Calculated properties

| formula | symmetry | case | functional | remark | result |
|---|---|---|---|---|---|
| clean Si0.75Ge0.25(001)-(2×1) surface | - | reaction SiH4(g) → SiH3* + H* (dissociative adsorption) at the two atoms of one dimer (bare Si and bare Si), 2.41 nm² cell | rev-vdW-DF2//r2SCAN+rVV10 | r2SCAN+rVV10 missed its lab check on barriers; one random arrangement of the alloy | activation energy with respect to the adsorbed reactant 0.35 eV; ΔETS with reactants at infinite separation as reference -0.01 eV; ΔE‡_rev 1.97 eV; energetic span δE, max(Ej − Ei) with state j after state i 0.35 eV |
| gas-phase reaction Hf(OMe)3(OEt) → HfH(OMe)3 + MeCHO | - | - | PBE0-D3(BJ)//ωB97M-V | not checked against measurements; the saddle lies below the separated products | one-step activation enthalpy at 298 K 202.7 kJ/mol |
| α-AlF3(01-12) at its fivefold site | - | reaction AlBr* + 2 F* → Al vacancy + AlF2Br(g) at a top Al atom (originally bonded to 5 F), 1.92 nm² cell | r2SCAN+rVV10 | not checked against measurements; a state may be metastable | etch product desorption energy 4.86 eV |
| α-quartz SiO2(0001) with 9.7 geminal silanols per nm² | - | ordered monolayer of the aminosilane C16H37NSi (O-H* + R-SiMe2(NMe2) → O-SiMe2R* + HNMe2, R = dodecyl) | r2SCAN+rVV10 on rev-vdW-DF2 geometries | this kind of calculation missed its lab check | grafting density σ with minimum energy per molecule (σ = 1.95, 2.44 or 3.25) 1.95 molecules/nm² |
| amorphous In-Ga-Zn-O (In:Ga:Zn = 2:3:1) | - | O atom (bonded to 1 In and 2 Ga; 2.86 Å from the defect) at an O vacancy holding one H (charge -1; as H on metal; the missing O was bonded to 2 In, 1 Ga and 1 Zn; nearest metals In at 1.5 Å, In at 1.8 Å, In at 2.6 Å, In at 2.8 Å and Ga at 3.4 Å) | r²SCAN | such values missed their lab check; a learned potential made the glass; metals trap two of the electrons, and in HSE06 such forms are almost never as stable as charge +1 | ¹⁷O C_Q 4.60 MHz; quadrupolar asymmetry 0.37 |
| surface reaction CH2C(CH)O(ads) + O(ads) → CH2C(C)O(ads) + OH(ads) on Ru(10-11) | - | - | r2SCAN+rVV10//rev-vdW-DF2 | the same calculation in rev-vdW-DF2 missed its lab check | activation barrier from reactants adsorbed at infinite separation 1.44 eV |
| zinc-blende AlAs | - | P_Al defect, charge +2, no free-carrier scattering, 1e20 defects/cm³ | PBEsol (partly with r2SCAN force constants) + T-matrix and Boltzmann transport | the same calculation in r2SCAN missed its lab check on dopants that give free carriers; the defect's scattering is probably a little low | average phonon-defect relaxation rate 1/τ at 0.5 THz, force-constant change only 0.0039 ns⁻¹; average phonon-defect relaxation rate 1/τ at 1 THz, force-constant change only 0.12 ns⁻¹; average phonon-defect relaxation rate 1/τ at 1.5 THz, force-constant change only 1.0 ns⁻¹; average phonon-defect relaxation rate 1/τ at 2 THz, force-constant change only 14 ns⁻¹; average phonon-defect relaxation rate 1/τ at 3 THz, force-constant change only 58 ns⁻¹; average phonon-defect relaxation rate 1/τ at 4 THz, force-constant change only 52 ns⁻¹ |
| gaseous GaBr2(NHMe2) | - | name: dibromo(dimethylamine)gallium | ωB97M-V//ωB97X-D3(BJ) | not checked against measurements | adiabatic IP 6.28 eV |
| sphalerite-type AlN with Er occupying 4.17% of the cation sublattice | - | stress-free, one quasi-random Al46Er2N48 cell | PBEsol | the same calculation in HSE06 missed its lab check; 4f levels left out | calculated band gap (counting any defect levels) 3.06 eV |
| amorphous InGaZnO4 of low density (4.75 g/cm³) | - | O atom (bonded to 2 In and 1 Zn at 2.00 to 2.06 Å), defect-free, quenched sample 1 | LAK on r2SCAN geometries | such values missed their lab check; a learned potential made the glass | ¹⁷O C_Q 3.73 MHz |
| a-HfO2 with an OH site density of 6.7 sites/nm² | - | reaction [CH3O3S]* + HfCp(NMe2)3 → NMe2* + [CH3O3S]Hf(C5H5)(NMe2)2* (HfCp(NMe2)3 = (cyclopentadienyl)tris(dimethylamido)hafnium) at a full inhibitor layer of methanesulfonic acid (bound by MeSO3H + OH* → CH3SO3* + H2O; 4.2 per nm²), less one molecule per cell,, 1.19 nm² cell, gas at 10 Pa | transition-state theory on ωB97M-V//r2SCAN+rVV10 | not checked against measurements; from a constrained structure, not a true saddle; one patch of a glass that a learned potential made; the product can fall back, so it assumes a further step that takes 1 s; the reference layer relaxed to a lower form; with estimated vibrations | log10 of the net rate per site in s⁻¹ at 150 °C, ignoring competing reactions -16.3; log10 of the net rate per site in s⁻¹ at 250 °C, ignoring competing reactions -14.6; log10 of the net rate per site in s⁻¹ at 350 °C, ignoring competing reactions -14.7 |
| amorphous In-Ga-Zn-O (In:Ga:Zn = 1:1:2) | - | O atom (neighbours Zn at 1.93 Å (which has 4 O), Zn at 2.01 Å (4 O), Zn at 2.03 Å (4 O), In at 2.11 Å (5 O)), defect-free, quenched sample 2, 1 eV broadening, energy scale calibrated to ZnO's measured peak | r2SCAN with a full core hole | such values missed their lab check; a learned potential made the glass | O K-edge absorption onset at a cross section of 0.25 Mb 532.23 eV; centroid energy of the O K-edge absorption spectrum between 528 and 548 eV 538.55 eV; energy of the 1st of 4 peaks in the oxygen K-edge X-ray absorption spectrum 534.4 eV; O K-edge photoabsorption peak location (no. 2 of 4) 537.5 eV; energy of the 3rd of 4 peaks in the O K-edge XAS spectrum 543.2 eV; O K-edge NEXAFS peak position (4th of 4) 545.0 eV |
| amorphous In-Ga-Zn oxide (In:Ga:Zn = 1:1:4) | - | O atom (bonded to 1 In and 2 Zn; to 1 In and 3 Zn without the defect; 3.76 Å from the defect) at interstitial H (charge +1; as a hydroxyl; nearest metals Zn at 2.5 Å, In at 2.6 Å, Ga at 2.7 Å, In at 2.8 Å and Zn at 2.9 Å) | HSE06 on r2SCAN geometries | such values missed their lab check; a learned potential made the glass | ¹⁷O C_Q 5.65 MHz |
| gaseous SeS2 | - | name: selenium disulfide | ωB97X-D3(BJ) | - | selenium–sulfur distance (centre to ligand) 2.048 Å; sulfur–selenium–sulfur angle 112 ° |
| stack of two antiparallel SnSe2 monolayers slipping from the AbC AcB to the AbC BaC stacking sequence | - | under a vertical pressure of 2 GPa, sites lettered from the bottom, anions in capitals | rev-vdW-DF2 | the same calculation in r2SCAN+rVV10 missed its lab check; sensitive to the choice of valence shells | shear DW width (FK model) 2.15 nm |
| amorphous In-Ga-Zn-O (In:Ga:Zn = 1:3:6) | - | O atom (neighbours Zn at 1.93 Å (which has 3 O), Zn at 1.95 Å (4 O), Zn at 2.00 Å (4 O), Zn at 2.00 Å (5 O); 2.51 Å from the defect) at interstitial H (charge 0; as H on metal; nearest metals Zn at 1.7 Å, Zn at 1.7 Å, Ga at 2.8 Å, Zn at 2.8 Å and Zn at 3.1 Å) | LAK on r2SCAN geometries | a learned potential made the glass; the structure isn't a minimum in HSE06; this form is never the stable one in HSE06 | Ns↑ − Ns↓ in the atom's PAW sphere 0.003 electrons; p-projected spin density integrated over the atomic PAW sphere 0.095 electrons |
| aqueous [IrCl2(H2O)4]²⁺ | - | octahedral, doublet | B3LYP-D4/C-PCM with no outer waters | - | highest harmonic frequency 3747 cm-1 |
| 4H-SiC | - | Mg_Si defect, on the 2a site with 4 C neighbours at a mean 1.88 Å | DD-RSH-CAM | a lower state may be missing | ZPL of the conduction-band-to-defect transition (initial charge state -1) 1.96 eV; Franck-Condon shift dFC for capture of an electron by a center of charge -1 0.34 eV; average phonon energy for electron capture in charge state -1 81 meV; lower bound to the Huang-Rhys S factor for electron capture at a centre in charge state -1 4.2; classical activation energy for non-radiative electron capture by a centre of charge -1 1.95 eV; peak photon energy emitted if electron capture by the -1 charge state is radiative 1.62 eV |
| amorphous Si3N4 with 4.3 NH2 and 4.3 NH per nm² | - | reaction N-H* + Zr(NMe2)4 → N-Zr(NMe2)3* + HNMe2 (Zr(NMe2)4 = tetrakis(dimethylamido)zirconium), 1.16 nm² cell, gas at 10 Pa | transition-state theory on ωB97M-V//r2SCAN+rVV10 | r2SCAN+rVV10 missed its lab check on sticking probabilities; crowded by its periodic images; its edge-sharing tetrahedra may be unusually reactive; one patch of a glass that a learned potential made; the slab has a lower form | Ea(from adsorbed state, 250 °C) in the Arrhenius rate law 0.25 eV; log10(k/s⁻¹) from the adsorbed state at 250 °C 8.0; log10 of the probability of reaction per gas-surface collision at 250 °C -1.3 |
| aqueous-phase Si–O bond scission in the SiO2 cluster model SiF3-OSiH3 by HO2⁻ without O–O cleavage in the anion | - | 3 further explicit waters, etchant at 1 mol/L, associative path | LC-ωPBE-D3(BJ)/SMD//B3LYP-D4 | this method missed its lab check; in ωB97M-V/SMD it lies below a neighboring minimum, so is no barrier from that side | G(TS5, Si–O cleavage) − G(separated reactants) at 25 °C -24.1 kJ/mol |
| gaseous SiCl2(PH3) | - | name: dichloro(phosphine)silicon | r2SCAN-D4//ωB97X-D3(BJ) | not checked against measurements | ionization energy without geometry relaxation 8.33 eV; adiabatic IP 7.59 eV; adiabatic EA (anion relaxes to weakly associated fragments) 1.13 eV; vertical electron detachment energy of the weakly bound anionic fragment complex 1.72 eV |
| amorphous In-Ga-Zn-O (In:Ga:Zn = 1:4:1) | - | O atom (bonded to 1 In and 3 Ga; to 1 In and 2 Ga without the defect; 2.70 Å from the defect) at an O vacancy (charge +2; the missing O was bonded to 1 In and 2 Ga; nearest metals Ga at 2.1 Å, Ga at 2.3 Å, Ga at 2.5 Å, In at 2.9 Å and Ga at 2.9 Å) | HSE06 on r2SCAN geometries | such values missed their lab check; a learned potential made the glass | ¹⁷O C_Q 4.72 MHz |
| monoclinic (P21/c) ZrO2 with Gd on 3.12% of the cation sites and F on 1.56% of the anion sites | - | stress-free, one quasi-random Zr31GdO63F cell | HSE06 on r2SCAN+rVV10 geometries | not checked against measurements | ΔE relative to the polar Pca2_1 phase -57.8 meV per formula unit |
| gas-phase dissociation WCpH2⁺ → WCpH + H⁺ | - | - | ωB97M-V//ωB97X-D3(BJ) | not checked against measurements | ΔE_diss(0 K) 9.70 eV |
| wz-AlN with a cation-site Gd concentration of 16.7% | - | (0001) film at +1% biaxial strain, one quasi-random Al40Gd8N48 cell | LDA | not checked against measurements | static dielectric tensor component ε11 = ε22 at constant strain (3 ∥ c) 9.88; low-frequency dielectric constant for E ∥ c, clamped cell 12.21 |
| RhSi | Pnma | randomly placed Rh vacancies, 12.0 per 100 lattice sites, or 24% of the Rh sites, atoms at rest, averaged over directions | r2SCAN + Kubo-Greenwood on PBEsol geometries | not checked against measurements; the true value may be far higher, owing to localization; the host has few or slow carriers, so it may be off severalfold | residual electrical resistivity 357 μΩ-cm; residual resistivity per unit defect concentration 30 μΩ cm per % of sites |
| amorphous In-Ga-Zn oxide (In:Ga:Zn = 2:1:1) | - | O atom (bonded to 3 In and 1 Ga; 2.48 Å from the defect) at an O vacancy holding one H (charge -1; as H on metal; the missing O was bonded to 3 In and 1 Zn; nearest metals Ga at 1.6 Å, In at 1.7 Å, In at 2.4 Å, Zn at 3.0 Å and In at 3.6 Å) | r²SCAN | not checked against measurements; a learned potential made the glass; metals trap two of the electrons, and in HSE06 such forms are almost never as stable as charge +1; without the cell's charged background, about 0.2 eV higher per unit of positive charge; with the core hole its sign may differ | O 1s BE shift (initial state only) vs. mean O BE of the defect-free film 0.17 eV; defect-induced initial-state shift in the O 1s binding energy of the same atom 0.35 eV |
| gaseous AlCl2(OCH2CF3)⁻ | - | doublet, anion of: dichloro(2,2,2-trifluoroethoxo)aluminium | ωB97X-D3(BJ) | - | ZPE 1.370 eV |
| amorphous In-Ga-Zn oxide (In:Ga:Zn = 1:2:1) | - | In atom (bonded to 5 O; 3.48 Å from the defect) at an O vacancy (charge 0; the missing O was bonded to 1 In, 2 Ga and 1 Zn; nearest metals Ga at 1.6 Å, In at 1.6 Å, Zn at 1.9 Å, Ga at 3.2 Å and Ga at 3.2 Å) | HSE06 on r2SCAN geometries | such values missed their lab check, which had only other elements; a learned potential made the glass; includes a lasting rearrangement of the glass; the sign means little, as η is near 1 | quadrupole coupling constant C_Q of ¹¹⁵In 259 MHz |
| bare Mo(110) slab | - | reaction MoOCl4 → MoOCl3* + Cl* at a full inhibitor layer of ethanol (bound by EtOH → C2H5O* + ½ H2; 5.9 per nm²), less one molecule per cell,, 1.54 nm² cell, gas at 10 Pa | transition-state theory on rev-vdW-DF2//r2SCAN+rVV10 | not checked against measurements; an upper limit; the inhibitors move aside, over an unknown barrier; the reference layer relaxed to a lower form; with estimated vibrations | log10 of the probability of reaction per gas-surface collision at 400 °C 0.0 |
| wz-Ga0.75Sc0.25N with a cation-site In concentration of 8.33% | - | stress-free, one quasi-random Ga32Sc12In4N48 cell, single domain | PBEsol | not checked against measurements | elastic stiffness constant C11 274 GPa; elastic stiffness constant C12 132 GPa; elastic stiffness constant C13 114 GPa; elastic stiffness constant C33 246 GPa; elastic stiffness constant C44 72 GPa |
| polar orthorhombic ZrO2 (space group 29) with cation-site Sr at 3.12% and compensating O vacancies on 1.56% of the O sublattice | - | clamped to the polar phase's (111) plane at +1% biaxial strain, in its own lowest orientation, one quasi-random Zr31SrO63 cell | HSE06 on r2SCAN+rVV10 geometries | not checked against measurements | calculated band gap (counting any defect levels) 5.06 eV |